Calculated properties

1. titanium monoaluminide [P-6m2], under 4 GPa: PBEsol unit-cell edge length a 2.809 Å, c-axis length 4.579 Å, crystallographic density Dx 3.971 g/cm^3, average nearest-neighbour interatomic distance 2.806 Å, shortest Ti–X distance (X in the first shell) 2.806 Å, distance from Ti to its farthest first-shell neighbor 2.809 Å; vs experimental value: TiAl (γ, L1_0, P4/mmm) at ambient pressure: density 3.837 g/cm³